Simulation summary

Compound & System & Theory & Remark & Initial-state Zr 3d BE shift vs. pristine bulk (one atom, 3.3 Å from defect center) [eV] & Initial-state Zr 3d BE shift vs. pristine bulk (one atom, 3.8 Å from defect center) [eV] \\
\hline
zircon (ZrSiO4) & V_Zr-H_i associate, charge state -1 & r2SCAN meta-GGA & such values missed their lab check, which had only other elements & -0.51 & -0.54 \\